Compound, Space group, Case, Method, Result, expt.
hexagonal GaTe, P63/mmc, "Ta substituting for Te, 1 in 16", rVV10, density of states within about 0.4 eV of the Fermi level 0.228 states/eV per atom, -
chalcopyrite BeGeAs2, -, "(110) surface plane, d_slab = 11.4 Å", MS2, electron affinity 4.71 eV, -
In8Te3Se4S, P3m1, -, r2SCAN+D3(BJ), calculated widest gap near the Fermi level 0.540 eV; calculated gap between filled and empty levels 0.540 eV, -
Co3Si, I4/mmm, "(100) surface plane, d_slab = 7.1 Å", optB86b-vdW, calculated band gap 0.00 eV, "bulk Co3Si (phase not stated): band gap 0 eV (metallic, no gap)"
AgNa2P, Cmcm, "K_Na center, 1 of 16 replaced", DD-r2SCANH, calculated widest gap near the Fermi level 1.489 eV; calculated gap between filled and empty levels 1.489 eV, -
AlAuTi, I4mm, "(100) surface plane, d_slab = 8.8 Å", MACE-MPA-0 (machine-learned potential), surface energy 1.54 J/m2, -
Fe4MnV5, P4/mmm, -, SevenNet-0 (machine-learned potential), bulk modulus 201 GPa, -
cubic perovskite MoBaO3, -, "Cr_Mo center, 1 of 8 replaced", GGA-PBEsol, density of states within about 0.4 eV of the Fermi level 0.358 states/eV per atom; spin polarisation near the Fermi level 4.48 %; largest spin moment on one atom 2.239 μB, -